1. HgBiSb (C2/m): r²SCAN+rVV10 current spin polarisation (positive for majority spin) 0.00 %, root-mean-square band velocity at E_F 9.96 10⁵ m/s, minimum plasma frequency over all directions 3.07 eV, ρλ figure of merit 24.6 10⁻¹⁶ Ω m², (ρλ)_min (best transport axis) 13.9 10⁻¹⁶ Ω m², ρλ along the worst axis 44.2 10⁻¹⁶ Ω m²
2. NaHg5 (Immm): r2SCAN shear elastic modulus 4 GPa, Young's modulus 12 GPa
3. Zn7Al2O14H14Br6F4 (P-1): r²SCAN+rVV10 E_f -1.54 eV per atom
4. AgCu2VSe4 (P-42m), temperature: 600, bands: hse06, carriers: holes, doping: 19: perturbation theory (r²SCAN) electronic relative permittivity ε_el provided to AMSET 7.1
5. KMgAlP2 (I-4m2), temperature: 300: Boltzmann equation in PET-MAD, on a structure that the potential relaxed and DFT didn't fractional contribution of the wave-like channel to κ_ph at T = 300 K from the BTE using a machine-learning potential (MLP) 2.81 %, four-phonon scattering fraction for heat-carrying phonons at 300 K (BTE, MLIP) 25.6 %, phonon mean free path at which the normalized cumulative κ_L reaches 0.5 (BTE with an MLFF, T = 300 K) 9.5 nm, 300 K lattice thermal conductivity (LTC) along a from the Peierls–Boltzmann equation using a machine-learned potential 5.65 W/m·K, MLIP-based phonon thermal conductivity in the b direction at 300 K from Boltzmann transport theory 5.65 W/m·K, κ_L,c(300 K) from MLIP + phonon BTE 1.48 W/m·K
6. CaTb3Sc4Te8 (R-3m): r2SCAN plasma frequency anisotropy ω_p,mid/ω_p,max along the principal axes 0.99, solar absorption efficiency of a flat surface 51 %, visible light transmission (VLT) at 10 nm film thickness 82 %, −ε_1/ε_2 at 633 nm 0.22, reflectance at 633 nm 29 %, reflectance difference between polarizations at 633 nm 12 points
7. Mn3Co4As4 (R3m): r2SCAN cell volume per atom 15.1 Å³ per atom
8. Sc2AsSe (P63/mmc): r2SCAN mass per unit volume 4.91 g/cm3, energy relative to competing phases -12 meV atom⁻¹, cohesion energy 5.13 eV per atom, DOS at E_F 0.53 per eV per atom
9. Li2NiSi (F-43m): isotropic Eliashberg theory in r²SCAN T_c (iso. Eliashberg, r2SCAN) 0.2 K
10. Al3Te5 (P-1): r2SCAN cell volume per atom 34.2 Å³ per atom
11. ordered GaGe0.75Si0.25Se (P-3m1): r²SCAN+D4 cell volume per atom 23.9 Å³ per atom
12. BeGa2O4 (I-42d): PBEsol shear elastic modulus 65 GPa, Young's modulus 167 GPa
13. Hf2B2N (P-6m2): r2SCAN shear elastic modulus 219 GPa, Young's modulus 515 GPa
14. Cs4Si4Te3Se7 (P213), temperature: 150: r²SCAN+rVV10 c-axis κ_lat at 150 K from first-principles Boltzmann transport (r²SCAN) 0.22 W/m·K
15. Mn2Os3C (P-6m2), (0001) surface plane: r2SCAN surface formation energy 3.06 J/m2
16. GeSeS (I212121): r2SCAN cell volume per atom 26.2 Å³ per atom
17. Cu2BeSiSe4 (I-42m), temperature: 300: Boltzmann equation in r²SCAN average lattice thermal conductivity at 300 K (r2SCAN) 8 W/m·K, worst-direction phonon thermal conductivity k_ph at 300 K (Boltzmann transport, r2SCAN) 6.58 W/m·K, ratio of maximum to minimum directional lattice thermal conductivity at 300 K from the Boltzmann transport equation with the r2SCAN functional 1.33, average phonon linewidth-to-frequency ratio at 300 K from the Boltzmann transport equation with r2SCAN 1.45 %, r2SCAN BTE coherent share of κ_lat at 300 K 1.59 %
18. TiFe5Si4 (R-3m): r2SCAN net magnetic moment μ 0.00 Bohr magnetons per atom
19. PtBe4Al (F-43m): r2SCAN E_f -0.47 eV per atom
20. MgMo2(OH)Te4Cl (P3m1): HSE06+D3 computed E_g^dir 1.08 eV, mass per unit volume 6.74 g/cm3
21. La2MgSnO6 (P21/c), temperature: 300: Boltzmann equation in PET-MAD, on a structure that the potential relaxed and DFT didn't average lattice thermal conductivity at 300 K from the Boltzmann transport equation with a machine-learned potential 4.15 W/m·K, BTE-calculated κ_latt in the direction of easiest heat flow at 300 K (ML interatomic potential) 4.35 W/m·K, lattice thermal conductivity along the least conductive direction at 300 K (BTE, machine-learned potential) 3.95 W/m·K, lattice thermal conductivity anisotropy ratio κ_max/κ_min at 300 K (BTE, machine-learned potential) 1.10, average lattice thermal conductivity without isotope scattering at 300 K from the Boltzmann transport equation with a machine-learned interatomic potential 4.16 W/m·K, avg. phonon linewidth/frequency (300 K, BTE, ML potential) 2.54 %
22. Rb4Ge2Sb2OS7Br2 (P1): vdW-DF-cx cell volume per atom 28.7 Å³ per atom
23. HfV4O12 (Pbcn): r2SCAN net magnetic moment μ 0.00 Bohr magnetons per atom
24. Sr2Sn (Pnma), (112) surface: r²SCAN+rVV10 surface formation energy 0.74 J/m2